DFT-r2SCAN run on Sr2PtZn4Ga3 in P-4m2, no. 115 finished: Fermi-level DOS projected onto Sr 4d orbitals (per eV per Sr atom) = 0.42, Fermi-level DOS projected onto Pt 5d orbitals (per eV per Pt atom) = 0.29, Fermi-level DOS projected onto Zn 3d orbitals (per eV per Zn atom) = 0.013, Fermi-level DOS projected onto Ga 4s orbitals (per eV per Ga atom) = 0.043, Fermi-level DOS projected onto Ga 4p orbitals (per eV per Ga atom) = 0.55